DFT results

Zr2VNi3 (space group R-3m, No. 166), v_Zr^0 center, 24-atom cell, from the pure elements; MS1 (remark: doubtful: it includes the strain energy of another functional's geometry); energy of formation 1.43 eV
ScPt2Zn2Ga2 (space group R-3m, No. 166), Ga_Pt^0 center, 28-atom cell; HISS; density of states within about 0.4 eV of the Fermi energy 0.299 states/eV per atom
hafnium tungstate (space group C2/m, No. 12); r2SCAN+D3(BJ); computed energy gap 4.08 eV
Cd3ZnS4 (space group Cc, No. 9), H_i^0 center, 32-atom cell, from the pure elements; LDA (remark: doubtful: it includes the strain energy of another functional's geometry); energy of formation 1.51 eV
MgCuP (space group P4/nmm), (001) surface, 12.2 Å film; HSE06; electron affinity (EA) 2.40 eV
Mg2MnGaN4 (space group Pmn21, No. 31), Ga_Mn^0 center, 32-atom cell; OFR2; computed largest gap near E_F 0.201 eV; computed energy of the lowest unoccupied state relative to the highest occupied state 0.000 eV
Ti3MoCu2 (space group P4/mmm, No. 123); SevenNet-0 (machine-learned potential); modulus of rigidity (Hill average) 15.64 GPa; aggregate Young's modulus Y (VRH) 45.01 GPa; elastic tensor component C11 160.7 GPa; elastic tensor component C12 114.2 GPa; elastic tensor component C13 107.7 GPa; elastic tensor component C33 136.3 GPa
HgGeSb2 (space group I-42d, No. 122); optB88-vdW; computed energy of the lowest unoccupied state relative to the highest occupied state 0.000 eV
Y5Bi4Se(100) slab (space group I4/m, No. 87), 4.8 Å film; HISS (remark: doubtful: it includes the strain energy of another functional's geometry); surface energy σ 0.81 J/m²
SiC2N4 (space group Pn-3m, No. 224), Cu_Si center, 1 in 4; r²SCAN (remark: doubtful: it includes the strain energy of another functional's geometry); substitutional energy 7.43 eV
HfZrTiTeSe5 (space group Cm, No. 8); rev-vdW-DF2; E_f -1.19 eV atom⁻¹
HgZn2SSe2 (space group P3m1, No. 156), S_Se^0 center (next to 3 Hg and 1 Zn), 24-atom cell; HSE06; mean outward NN displacement Δr around the defect -0.079 Å; maximum host-atom displacement 0.108 Å